First-principles data

DFT (r2SCAN) predicts that the (001) chalcopyrite zinc germanium diarsenide surface [I$\bar{4}$2d] (terminated by a half-occupied layer of As over ZnGe) has an outward displacement of the outermost As atoms relative to the slab centre of 0.10 angstrom.
DFT (r2SCAN) predicts that the (100) tetragonal Er$_2$RuIn surface [P4/mmm] (terminated by a half-occupied layer of Er over RuIn) has an outward displacement of the outermost Er atoms relative to the slab centre of -0.17 angstrom.